Within r²SCAN, the point defect Cu_Au in Au12Ge (space group Im-3, No. 204) (4.17% Cu) (remark: doubtful) is found to have an electronic density of states near the Fermi level (within about 0.4 eV) of 0.343 states/eV per atom.
Cu substituting for Zn in BaZnSn2 (space group C2/c) (1 in 8) was studied in r2SCAN+D3(BJ), where its electronic density of states near the Fermi level (within about 0.4 eV) equals 0.279 states/eV per atom.